Simulation summary

According to PBEsol on HSE06 geometries, Mn on Ga's site next to interstitial Be in wurtzite GaN (P63mc) (charge +2, spin 2, about Cs symmetry, nucleus: Mn with 4 N at 1.93 to 2.21 Å, part of the defect and with the most spin) has a net unpaired spin inside the atomic Voronoi polyhedron of 3.604 electrons. At the r2SCAN with a full core hole level, an O atom (neighbours Zn at 1.86 Å (which has 3 O), Ga at 1.93 Å (4 O), Ga at 1.98 Å (5 O); 3.73 Å from the defect) at an O vacancy (charge +2; the missing O was bonded to 2 In and 1 Zn; nearest metals In at 2.5 Å, Zn at 2.6 Å, In at 2.7 Å, Ga at 3.3 Å and Ga at 3.6 Å) in a-InGaZnO4 at a low density of 4.75 g/cm³ (1 eV broadening, energy scale calibrated to ZnO's measured peak) (remark: such values missed their lab check; a learned potential made the glass; the structure isn't a minimum in HSE06; includes a lasting rearrangement of the glass) shows an O K-edge absorption threshold (taken at a cross-section of 0.25 Mb) of 531.80 eV, an O K-edge XAS intensity-weighted average energy (IWAE, 528–548 eV) of 538.57 eV, an O K-edge XANES peak energy (peak 1 of 3) of 534.5 eV, a photon energy of O K-edge absorption peak 2 of 3 of 541.1 eV and a hν at O K-edge XAS peak 3 of 3 of 543.3 eV. At the RPA on r2SCAN's orbitals level, Li_i in amorphous HfO2 (charge +1, mean over cells) (remark: not checked against measurements; a learned potential made the glass; a lower path may be missing; from 1 of 4 cells) shows a correction to the r2SCAN migration barrier, 10 Å from the minimum-energy site of 0.10 eV. According to RPBE, a Si dangling bond (backed by two C and one O) near the interface of SiO2 on 3C-SiC(001) (0.8 Å into the 3C-SiC from interface 2, total charge 0, reaction: Si• + H2 → Si-H + H) (remark: one path at one site in one model; the same calculation in HSE06 missed its lab check) has a formation energy of the initial state from the neutral dangling bond and gas-phase H2 of 0.15 eV, a transition-state energy, ETS, with the bare neutral dangling bond and H2 in the gas phase as the energy zero of 1.72 eV, an EFS relative to neutral DB + H2(g) of 1.60 eV and a reaction energy for infinitely separated reactants and products of 1.49 eV. According to optB86b-vdW on r2SCAN geometries, the point defect Sb_N in tetragonal Ti2N (dititanium nitride) (P42/mnm) (rich limits set by the pure elements or spontaneous vacancies, ignoring other compounds) (remark: not checked against measurements) has a Sb impurity formation energy in the Ti-rich limit, referenced to bulk Sb of 4.66 eV and a Sb impurity formation energy in the N-rich limit, referenced to bulk Sb of 9.01 eV. According to r²SCAN, interstitial H (charge -1) in In-Ga-Zn oxide (amorphous, 2:2:1 metal atomic ratio) (remark: not checked against measurements; a learned potential made the glass; with the core hole its sign may differ; some sites aren't minima in HSE06; some sites include a lasting rearrangement of the glass; most sites probably have a lower form) has a 1σ spread of the initial-state O 1s core-level shift over 32 defect sites, each averaged over all O within 4 Å of the defect, referenced to the same atoms without the defect of 0.09 eV. At the r2SCAN molecular dynamics level, the Al PKA in hexagonal AlN (aluminium nitride) (P63mc) (wurtzite structure, bonded to 4 N, 192-atom cell at 0 K, kicked along [-0.73 1 -0.27 -0.28], 43° from pointing at a bonded neighbour, on a line that passes 1.0 Å from the N atom 3.5 Å ahead, one trajectory after a recoil of 88.7 eV) shows a PKA displacement magnitude Δr(t = 3.13 fs) of 0.78 Å, a PKA displacement magnitude Δr(t = 4.96 fs) of 1.21 Å, a PKA displacement magnitude Δr(t = 7.36 fs) of 1.76 Å, a PKA displacement magnitude Δr(t = 10.92 fs) of 2.49 Å, a PKA displacement magnitude Δr(t = 16.32 fs) of 3.16 Å and a PKA displacement magnitude Δr(t = 24.09 fs) of 3.65 Å. At the transition-state theory on r2SCAN+rVV10 level, the reaction Zr-O + CH3OH → Zr-OCH3 + H-O of one molecule with one Zr-O bond in amorphous-phase ZrO2 (at one 2.02 Å bond picked for a low transition state, with the attacked Zr bonded to 6 O, and the leaving O to 3 Zr at angles of 130° and 132° to the bond) (remark: not checked against measurements; a learned potential made the glass; other bonds change too; the search is unsure in glasses with a metal; the attacked bond doesn't fully break; no tunnelling or back reaction) shows an intrinsic rate constant at 400 °C with the molecule in place at the bond (log10 of the value in s⁻¹) of 8.1, a log10 of the reaction rate per bond in s⁻¹ at 400 °C, in equilibrium with the gas at 1 bar of -4.8, an intrinsic rate constant at 900 °C with the molecule in place at the bond (log10 of the value in s⁻¹) of 10.2 and a log10 of the reaction rate per bond in s⁻¹ at 900 °C, in equilibrium with the gas at 1 bar of -1.4. According to PBEsol ΔSCF on r2SCAN+rVV10 geometries, a surface Hf atom (bonded to 4 O and 2 F, and to O of the adsorbate; 1.0 Å below the adsorbate-free surface's top heavy atom) beside intact adsorbed H2O on monoclinic HfO2 with a fluorinated (001) face carrying bridging fluorine at an areal density of 7.6 nm⁻² (coverage 0.95 per nm²) (remark: its lab check passed, but had no case like this; one of several forms of this termination; the surface is metastable, as it has a lower form; less sure for a transition metal in a compound) has a ΔEB(Hf 4f7/2) relative to the substrate line of 0.20 eV. At the ωB97M-V//r2SCAN+rVV10 level, the reaction Hf(NMe2)4* → Hf vacancy + Hf(NMe2)4(g) at a top Hf atom (originally bonded to 6 F) on amorphous HfOF2 model (1.39 nm² cell) (remark: not checked against measurements; one site of one small amorphous model) shows an etch product desorption energy of 3.88 eV. At the TASK level, an O-vacancy–2H complex near the interface of a HfO2 overlayer on Si(001) (6.5 Å into the amorphous HfO2 from interface 1, the upper (001) face of Si against HfO2) (remark: one site in one model; shallow levels aren't counted) shows a q(EF = E_VBM), Si of 2 e and a stable charge state at the Si CBM of 0.00 e. According to PBEsol on r2SCAN geometries, dissolved Ga in ZrSi2 (Cmcm) (rich limits set by the pure elements or spontaneous vacancies, ignoring other compounds) (remark: not checked against measurements) has a Q_int (equilibrium, Zr-rich, from the most stable site) of 4.95 eV and a Q_int (equilibrium, Si-rich, from the most stable site) of 3.81 eV. According to r²SCAN, interstitial beryllium diffusion in zinc-blende ZnS (F-43m) (path: the lowest for long-range travel, charge +2) (remark: not checked against measurements) has a ΔP_min, lowest principal value of the transition-state elastic dipole tensor less the orientational average of the ground-state one (P > 0 for expansion) of -1.9 eV, a second-largest eigenvalue of the migration dipole tensor P_sad − ⟨Pgs⟩, ground state averaged over its orientations, positive sign for dilation of -0.2 eV and a max. principal value of the migration dipole tensor, transition state minus orientational average of the ground state (> 0 for expansion) of 4.0 eV. At the r²SCAN level, the (K_i + Zr_Si) complex in α-quartz silicon(IV) oxide (charge +1, atom: O with 1 Si at 1.61 Å, 1 Zr at 1.96 Å and 1 K at 2.96 Å, 2.0 Å from the defect) shows a ground-state Bader charge of O of -1.45 e and a Δq_Bader(O) relative to the pristine bulk of 0.17 e. At the DLPNO-CCSD(T)/CBS//B3LYP-D4 plus ωB97M-V/SMD solvation level, the hydrolytic breaking of the Si-Si bond by aqueous acid (H3O⁺) in silicon modeled as the cluster SiH2F-SiH3 (3 further explicit waters, etchant at 1 mol/L, an alternative to the lowest path found, direct path with no adduct) (remark: this method missed its lab check; probably too high, as the hydronium must stay beside the bond) shows a ΔG‡ at 25 °C (maximum rise in G from the reactants or any prior minimum) of 171.3 kJ mol⁻¹. According to rev-vdW-DF2//r2SCAN+rVV10, the etch step *TiF3 + HF(g) → *TiF3-F + H (on 1 OH) (HF splitting its H-F bond; once the site has reacted with 3 HF) on bare anatase TiO2(001) (1.28 nm² cell) (remark: not checked against measurements; the surface is metastable, as it has a lower form) has an activation energy from the adsorbed state of 0.19 eV, an ETS relative to the separated reactants of -0.38 eV and an activation barrier in the reverse direction of 0.27 eV. At the ωB97M-V/C-PCM//B3LYP-D4 level, Si–O bond cleavage in SiF3-OSn(OH)3 (tin silicate cluster model) by OH⁻ in aqueous solution (3 further explicit waters, etchant at 1 mol/L, associative path) (remark: this method missed its lab check; includes the metal's uptake of water; the metal may hold too few waters; forms with a further bridge, which can be much lower, were left out) shows a Gibbs energy ΔG at 25 °C of the third intermediate (an adduct) referenced to infinitely separated reactants of -122.6 kJ mol⁻¹, a G_rel of the 4th intermediate (adduct, 25 °C, separated reactants as reference) of -118.5 kJ mol⁻¹, a Gibbs energy change from the separated reactants to the fifth transition state (Si–O bond rupture) at 25 °C of -93.3 kJ mol⁻¹ and a Gibbs free energy of the product complex relative to the separated reactants at 25 °C of -112.0 kJ mol⁻¹. According to HSE06-D3(BJ)//r2SCAN+rVV10, the etch step (*C)3CH + CF3(g) → (*C)3C• + CHF3(g) (CF3• taking H) on diamond(111), with one H on each top C atom (0.88 nm² cell) (remark: this method missed its lab check on barriers; semilocal DFT tends to lower or remove radicals' barriers) has an activation energy from the adsorbed state of 0.28 eV, an ETS (relative to separated reactants) of 0.13 eV, a ΔE‡_rev (adsorbed products → TS) of 0.64 eV and an effective barrier (largest energy rise from an earlier to a later state along the pathway, including desorption) of 0.28 eV. At the r2SCAN+rVV10 level, ZrO2 in the polar orthorhombic Pca2_1 structure with La replacing 3.12% and Sc replacing 3.12% of the cations, charge-balanced by vacancies on 1.56% of the O sites (stress-free, one quasi-random Zr30LaScO63 cell, uniform polarization reversal with the polar and spacer layers swapping roles) (remark: not checked against measurements) shows a polarisation switching barrier of 40.0 meV per formula unit, a reaction energy of polarization switching, E_final − E_initial, without dopant rearrangement of 17.5 meV per formula unit and a c-axis spontaneous polarization, half the polarization change on switching of 48.1 μC cm⁻². At the r2SCAN molecular dynamics level, the recoil ejection of GeF from the surface of initially clean asymmetric-dimer Ge(100)-p(2×2) with F added to a coverage of 12.5 × 10¹⁴ atoms/cm² (kick along the outward normal to the group GeF as a whole, which has 2 Ge-Ge and 2 Ge-F bonds to the surface and whose Ge lies 1.73 Å below the highest atom, 1.28 nm² cell at 0 K) (remark: not checked against measurements) shows an estimated outward translational kinetic energy of emitted GeF far from the surface, given a recoil of 5.754 eV of 0.31 eV and an estimated outward translational kinetic energy of emitted GeF far from the surface, given a recoil of 7.506 eV of 2.08 eV. According to HSE06 ΔSCF, a Zr atom (bonded to 1 H at 2.05 Å and 6 O at 2.05 to 2.42 Å; bonded to the added H; 1.4 Å into the orthorhombic Hf0.5Zr0.5O2 from the interface) at an O vacancy with added H (charge +1; 0.4 Å into the orthorhombic Hf0.5Zr0.5O2 from the interface) in a stack of layer of (100)-oriented o-Hf0.5Zr0.5O2 with an amorphous SiO2 underlayer (remark: atoms' shifts narrowly missed their lab check; one small model of the interface; the alloy is an ordered stand-in; includes a wider rearrangement of the stack) has a Zr 3d chemical shift relative to the same atom in the absence of the defect of 0.29 eV. At the r2SCAN+rVV10 on rev-vdW-DF2 geometries level, an ordered monolayer of the thiol C2H6S (R-SH → RS* + ½ H2, R = ethyl) on bare Rh(111) (4.6 molecules per nm², 2 per cell) (remark: this kind of calculation missed its lab check; such changes were mostly too negative) shows a Φ_coated − Φ_uncoated of -1.70 eV. According to HSE, H interstitial near the interface between Al2O3 and In-terminated InP(001) (9.1 Å into the InP from interface 1, the upper cation-terminated (001) face of InP against Al2O3, bonded to 1 P at charge +1, bonded to 1 In at charge -1) (remark: one site in one model; its depth differs with its charge; this method missed its lab check) has a (+1/-1) charge transition level above the VBM of InP of 1.27 eV, a depth of the (+1/-1) level below the InP conduction band minimum of 0.05 eV, a thermodynamic charge-state transition energy (+1/-1) measured from the valence band top of amorphous Al2O3 of 3.07 eV and a trap depth below the conduction band of amorphous Al2O3, +1/-1 transition of 2.37 eV. At the harmonic transition-state theory on RPBE//rev-vdW-DF2 level, the reaction Si2Cl6* → 2 SiCl3* on Si-terminated IrSi(011) (axes b < a < c) precovered with 2.5 CH2CHCH2 per nm² (1.57 nm² cell) (remark: the barrier may be too high, as the path starts above the reactants' lowest state; the barrier may be too low, as DFT didn't follow the whole path; may be too fast, as any rise to the separated fragments isn't counted) shows a log10 of the reactive sticking probability at 300 °C, assuming no blocking by the layer of -34.6.